Computed values

Crystal & Case & Method & Remark & Core-level Si 2p3/2 binding energy (from the vacuum level of the adsorbate-free surface, calibrated to one measured line) [eV] & Core-level Si 2p3/2 binding-energy shift (relative to the substrate's own line) [eV] \\
\hline
clean Si(111) 2×2, adatom/rest-atom reconstructed & surface Si atom (bonded to 3 Si, and to C of the adsorbate; 1.0 Å below the adsorbate-free surface's top heavy atom) beside intact adsorbed aniline, coverage 0.65 per nm² & HSE06 ΔSCF on r2SCAN+rVV10 geometries & the real surface's full reconstruction is left out & 104.29 & 0.19 \\